Calculated properties

LC-ωPBE-D3(BJ)/SMD//B3LYP-D4 gives Si–O bond cleavage in Si(OSiH3)2(OH)-OH (SiO2 cluster model) by HO2⁻ in aqueous solution with the anion's O–O bond left intact (plus 3 explicit H2O, etchant conc. 1 M, proceeding associatively) (remark: this method missed its lab check) a complexation free energy at 25 °C (reactant complex minus separated reactants) of -17.4 kJ/mol, a ΔG of TS1 for Si-O bond formation at 25 °C with respect to the separate reactants of 35.8 kJ/mol, a relative Gibbs energy of intermediate 1 (adduct, 25 °C, separated reactants = 0) of 10.3 kJ/mol, a ΔG of the second intermediate vs. separated reactants (adduct, 25 °C) of 45.6 kJ/mol, a TS3 free energy vs. free reactants (Si-O bond rupture, 25 °C) of 52.2 kJ/mol and a ΔG of the product complex vs. separated reactants (25 °C) of -1.2 kJ/mol.

r2SCAN-D4/SMD//B3LYP-D4 gives the aqueous cleavage of the Si-N bond of SiCl(OH)2-NHSiH3 (a cluster model of nitride with leftover Cl) by H3PO4 with H3O⁺ (extra explicit H2O: 3, etchant: 1 mol/L, preassociated, mechanism: associative) (remark: this method missed its lab check) a complexation free energy at 25 °C (reactant complex minus separated reactants) of 23.8 kJ/mol, a ΔG of TS1 for Si-O bond formation at 25 °C with respect to the separate reactants of 37.9 kJ/mol, a Gibbs energy of the addition intermediate at 25 °C measured from the isolated reactants of 4.5 kJ/mol, a ΔG_TS2 relative to the free reactants (Si-N breaking, T = 25 °C) of 26.8 kJ/mol and a ΔG of the product complex vs. separated reactants (25 °C) of -36.0 kJ/mol.

ωB97M-V/SMD//B3LYP-D4 predicts that the aqueous cleavage of the Si-O bond of Si(OH)3-OH by OH⁻ (1 further explicit water, etchant at 1 mol/L, associative path) (remark: this method missed its lab check; with so few waters the separated reactants lie too high, so the etchant seems too reactive) has a complexation free energy at 25 °C (reactant complex minus separated reactants) of -27.3 kJ/mol, a ΔG at 25 °C from the separated reactants to the first transition state (Si–O bond formation with hydrogen transfer) of 20.6 kJ/mol, a Gibbs energy of the addition intermediate at 25 °C measured from the isolated reactants of -14.2 kJ/mol, a ΔG‡ of the second TS (Si–O scission with H transfer, 25 °C) measured from the separated reactants of 20.4 kJ/mol and a ΔG of the product complex vs. separated reactants (25 °C) of -26.2 kJ/mol.

PBE0-D3(BJ)/SMD//B3LYP-D4 predicts that the aqueous cleavage of the Si-Si bond of SiH(OSiH3)2-SiH3 (a cluster model of silicon's native oxide) by HF with H3O⁺ (extra explicit H2O: 3, etchant: 1 mol/L, preassociated, mechanism: associative) (remark: this method missed its lab check) has a complexation free energy at 25 °C (reactant complex minus separated reactants) of 33.6 kJ/mol, a first transition-state Gibbs energy referenced to infinitely separated reactants (silicon–fluorine bond formation and 2 hydrogen transfers, 25 °C) of 70.5 kJ/mol, a Gibbs energy of the addition intermediate at 25 °C measured from the isolated reactants of 65.9 kJ/mol, a Gibbs free energy of TS2 (Si–Si cleavage and H transfer) relative to the separated reactants at 25 °C of 125.0 kJ/mol and a ΔG of the product complex vs. separated reactants (25 °C) of -85.0 kJ/mol.

ωB97M-V/SMD//B3LYP-D4 gives B–N bond breaking in the BN model cluster B(NH2)(OH)–NHB(NH2)2 by HF in water (plus 3 explicit H2O, etchant conc. 1 M, proceeding associatively) (remark: this method missed its lab check) a complexation free energy at 25 °C (reactant complex minus separated reactants) of 11.1 kJ/mol, a ΔG of TS1 for B-F bond formation at 25 °C with respect to the separate reactants of 34.8 kJ/mol, a relative Gibbs energy of intermediate 1 (adduct, 25 °C, separated reactants = 0) of -15.6 kJ/mol, a ΔG of the second intermediate vs. separated reactants (adduct, 25 °C) of 13.7 kJ/mol, a G(INT3, adduct) − G(separated reactants) at 25 °C of 1.1 kJ/mol and a G_rel of the 4th TS (B–N bond-breaking step, 25 °C, separated reactants as reference) of 23.0 kJ/mol.

r2SCAN-D4/SMD//B3LYP-D4 predicts that the aqueous cleavage of the Hf-O bond of Hf(OSiH3)2(OH)-OSiH3 (a cluster model of a silicate of Hf) by HCl (3 further explicit waters, etchant at 1 mol/L, its parts already together, a path on which the metal first binds the new group) (remark: this method missed its lab check; includes the metal's uptake of water; the metal may hold too few waters; forms with a further bridge, which can be much lower, were left out) has a complexation free energy at 25 °C (reactant complex minus separated reactants) of -76.4 kJ/mol, a ΔG of TS1 for Hf-Cl bond formation at 25 °C with respect to the separate reactants of -28.5 kJ/mol, a Gibbs free energy at 25 °C of intermediate Int1 (after the metal binds a new ligand other than water, before bond cleavage) referenced to the infinitely separated reactants of -71.5 kJ/mol, a free energy at 25 °C of the second activated complex (2 hydrogen transfers) relative to the sum of the individual reactant free energies of -37.3 kJ/mol, a Gibbs energy of the 2nd intermediate with respect to the infinitely separated reactants at 25 °C (bond retained, new group other than water coordinated to the metal) of -36.4 kJ/mol and a TS3 free energy vs. free reactants (Hf-O bond rupture, 25 °C) of -5.1 kJ/mol.

PBE0-D3(BJ)/SMD//B3LYP-D4 predicts that the aqueous cleavage of the Si-Ge bond of SiH-Ge at a corner of a ten-atom cage cut from silicon and capped with H, as on a (111) face, with Si elsewhere (a cluster model of SiGe) by water (extra explicit H2O: 3, medium: pure water, mechanism: associative) (remark: this method missed its lab check) has a complexation free energy at 25 °C (reactant complex minus separated reactants) of 16.7 kJ/mol, a first transition-state Gibbs energy referenced to infinitely separated reactants (silicon–oxygen bond formation and 2 hydrogen transfers, 25 °C) of 98.5 kJ/mol, a relative Gibbs energy of intermediate 1 (adduct, 25 °C, separated reactants = 0) of 90.3 kJ/mol, a Gibbs energy of the 2nd intermediate with respect to the infinitely separated reactants at 25 °C (bond ruptured, new group attached to the centre) of 105.9 kJ/mol, a ΔG(separated reactants → TS3) at 25 °C with 2 H transfers in TS3 of 106.3 kJ/mol and a ΔG of the product complex vs. separated reactants (25 °C) of 9.0 kJ/mol.

r2SCAN-D4/SMD//B3LYP-D4 gives the reaction Si(OH)3-OAl(OH)2(H2O) + H3PO4 (aqueous Si–O cleavage, Al silicate cluster model) (plus 3 explicit H2O, etchant conc. 1 M, proceeding associatively) (remark: this method missed its lab check; includes the metal's uptake of water; the metal may hold too few waters; forms with a further bridge, which can be much lower, were left out) a complexation free energy at 25 °C (reactant complex minus separated reactants) of -36.4 kJ/mol, a ΔG at 25 °C from the separated reactants to the first transition state (Si–O bond formation with hydrogen transfer) of 8.2 kJ/mol, a Gibbs energy of the addition intermediate at 25 °C measured from the isolated reactants of 7.6 kJ/mol and a ΔG_TS2 relative to the free reactants (Si-O breaking, T = 25 °C) of 29.8 kJ/mol.

ωB97M-V/SMD//B3LYP-D4 predicts that W-O bond breaking by H2O in the water-solvated WO2(OH)-OWO2OH cluster model of WO3 (hydrolysis in pure water, 4 additional explicit water molecules) (remark: this method missed its lab check; includes the metal's uptake of water; the metal may hold too few waters; forms with a further bridge, which can be much lower, were left out) has a complexation free energy at 25 °C (reactant complex minus separated reactants) of -54.2 kJ/mol, a ΔG‡ (W–O cleavage, 25 °C, vs. separated reactants) of -11.2 kJ/mol and a ΔG of the product complex vs. separated reactants (25 °C) of -29.2 kJ/mol.

LC-ωPBE-D3(BJ)/SMD//B3LYP-D4 predicts that acid hydrolysis of the Ge–O bond in the SiGe cluster model GeH(SiH3)2-OH by aqueous H3O⁺ (plus 3 explicit H2O, etchant conc. 1 M, proceeding associatively) (remark: this method missed its lab check) has a complexation free energy at 25 °C (reactant complex minus separated reactants) of 21.5 kJ/mol, a Gibbs energy of the addition intermediate at 25 °C measured from the isolated reactants of 26.6 kJ/mol, a ΔG‡ of the second TS (Ge–O scission with H transfer, 25 °C) measured from the separated reactants of 23.7 kJ/mol and a ΔG of the product complex vs. separated reactants (25 °C) of 21.3 kJ/mol.

ωB97M-V/C-PCM//B3LYP-D4 predicts that Si–Sn bond cleavage in SiH2(OH)-SnH3 (a cluster model of SiGeSn) by F⁻ in aqueous solution (plus 3 explicit H2O, etchant conc. 1 M, proceeding associatively) (remark: this method missed its lab check) has a complexation free energy at 25 °C (reactant complex minus separated reactants) of 24.6 kJ/mol, a relative Gibbs energy of intermediate 1 (adduct, 25 °C, separated reactants = 0) of 20.2 kJ/mol, a Gibbs energy of the 2nd intermediate with respect to the infinitely separated reactants at 25 °C (bond ruptured, new group attached to the centre) of -25.4 kJ/mol, a free energy of the H-transfer transition state TS3 relative to the isolated reactants at 25 °C of 2.4 kJ/mol and a ΔG of the product complex vs. separated reactants (25 °C) of -51.7 kJ/mol.

LC-ωPBE-D3(BJ)/SMD//B3LYP-D4 predicts that Ti–O bond cleavage in Ti(OH)F2-OTi(OH)3 (a cluster model of TiO2) by HF in aqueous solution (1 M etchant, 3 more waters treated explicitly, bond from the metal to the incoming group forms first) (remark: this method missed its lab check; includes the metal's uptake of water; the metal may hold too few waters; forms with a further bridge, which can be much lower, were left out) has a complexation free energy at 25 °C (reactant complex minus separated reactants) of -13.0 kJ/mol, a ΔG at 25 °C from the separated reactants to the first transition state (Ti–F bond formation with hydrogen transfer) of 2.0 kJ/mol, a free energy at 25 °C of the intermediate with the bond unbroken and a new non-aqua ligand on the metal centre, relative to the isolated reactants of -53.3 kJ/mol and a ΔG of the product complex vs. separated reactants (25 °C) of -23.8 kJ/mol.

LC-ωPBE-D3(BJ)/SMD//B3LYP-D4 predicts that the aqueous cleavage of the Si-C bond of SiF3-CH2Si(OH)3 (a cluster model of SiC or SiCO) by HF (3 further explicit waters, etchant at 1 mol/L, associative path) (remark: this method missed its lab check) has a complexation free energy at 25 °C (reactant complex minus separated reactants) of 21.5 kJ/mol, a ΔG at 25 °C from the separated reactants to the first transition state (Si–F bond formation with hydrogen transfer) of 35.1 kJ/mol, a Gibbs energy of the addition intermediate at 25 °C measured from the isolated reactants of 14.0 kJ/mol, a relative free energy of the second TS (reference: separated reactants), Si–O bond forming and Si–C bond breaking with transfer of H, 25 °C of 135.3 kJ/mol and a ΔG of the product complex vs. separated reactants (25 °C) of -70.4 kJ/mol.

LC-ωPBE-D3(BJ)/SMD//B3LYP-D4 predicts that H2F3⁻-mediated Si–N bond breaking in the SiH(OH)2-NHSiH3 cluster model of silicon nitride in water (plus 3 explicit H2O, etchant conc. 1 M, proceeding associatively) (remark: this method missed its lab check) has a complexation free energy at 25 °C (reactant complex minus separated reactants) of 20.6 kJ/mol, a ΔG at 25 °C from the separated reactants to the first transition state (Si–F bond formation with hydrogen transfer) of 50.4 kJ/mol, a Gibbs energy of the addition intermediate at 25 °C measured from the isolated reactants of -3.0 kJ/mol and a ΔG of the product complex vs. separated reactants (25 °C) of -35.7 kJ/mol.

r2SCAN-D4/SMD//B3LYP-D4 gives the aqueous cleavage of the Si-O bond of Si(OH)3-OH by water (helped by ethylenediamine) (plus 3 explicit H2O, etchant conc. 1 M, proceeding associatively) (remark: this method missed its lab check) a complexation free energy at 25 °C (reactant complex minus separated reactants) of -9.1 kJ/mol, a ΔG at 25 °C from the separated reactants to the first transition state (Si–O bond formation with hydrogen transfer) of 41.4 kJ/mol, a Gibbs energy of the addition intermediate at 25 °C measured from the isolated reactants of 26.1 kJ/mol, a ΔG‡ of TS2 (Si–O scission with 2 H transfers, 25 °C) measured from the separated reactants of 39.8 kJ/mol and a ΔG of the product complex vs. separated reactants (25 °C) of -8.6 kJ/mol.

ωB97M-V/SMD//B3LYP-D4 predicts that Si–Si bond rupture in aqueous medium with OH⁻ as the etching species (silicon represented by the cluster Si(OH)3–Si(SiH3)3) (plus 3 explicit H2O, etchant conc. 1 M, proceeding associatively) (remark: this method missed its lab check) has a complexation free energy at 25 °C (reactant complex minus separated reactants) of -18.4 kJ/mol, a ΔG at 25 °C from the separated reactants to the first transition state (Si–O bond formation with hydrogen transfer) of 35.8 kJ/mol, a relative Gibbs energy of intermediate 1 (adduct, 25 °C, separated reactants = 0) of 2.9 kJ/mol, a Gibbs energy of the 2nd intermediate with respect to the infinitely separated reactants at 25 °C (bond ruptured, new group attached to the centre) of -59.1 kJ/mol, a free energy of the H-transfer transition state TS3 relative to the isolated reactants at 25 °C of -33.9 kJ/mol and a ΔG of the product complex vs. separated reactants (25 °C) of -104.2 kJ/mol.